Compound & Symmetry & Functional & Remark & Result & measured \\
\hline
Mn$_{3}$S$_{4}$ & Fd$\bar{3}$m, no. 227 & DFT-LDA & not the ground state & net moment 1.26 μB/atom & - \\
Ni3Fe & Pmmn & r2SCAN meta-GGA & - & density of states within about 0.2 eV of the Fermi level 0.710 states/eV per atom; spin polarisation near the Fermi level -62.82 %; largest spin moment on one atom 3.112 μB & Fe0.25Ni0.75 (Pm-3m): ordered moment = 3.1 μB (single crystal, for Fe, 300 K, atomically ordered, neutron scattering) \\